DFT results

With r²SCAN+rVV10, we obtain for PH$_3$ on zinc-blende ZnS(110) with one H$_2$S per top Zn, two thirds molecular and one third as SH + H (coverage 0.82 per nm², intact) a minimum non-bonding separation of adsorbate P from surface S of 3.54 Å and a largest change in P–H bond distance upon adsorption of -0.006 Å.